compound & space group & functional & result \\
\hline
Ba$_{2}$Ag(PO$_{4}$)$_{2}$ & C2/m, #12 & DFT (r2SCAN) & OH* binding free energy ΔG_OH 1.30 eV; overpotential for water oxidation to O₂ 1.16 V; ΔG(OH* → O*) 2.39 eV; unsigned offset of the step free energy ΔG(OH → O) from 1.6 eV 0.79 eV \\
DyCoSn & Pnma & DFT (r2SCAN) & B$_{0}$ 78 GPa \\